Formula & Symmetry & Functional & Remark & Mean atomic volume [Å³/atom] \\
\hline
trigonal BaVRuO6 & P312, #149 & HSE & not the ground state & 14.3 \\
Ga2Te5 & P-1 & PET-OMAD-S+D3(BJ) (machine-learned potential) & - & 28.1 \\
tetragonal Ba3PbTi2Nb2O12 & I4mm, #107 & GGA-PBEsol & - & 13.0 \\
Ac & Fm-3m & MACE-MPA-0 (machine-learned potential) & - & 45.2 \\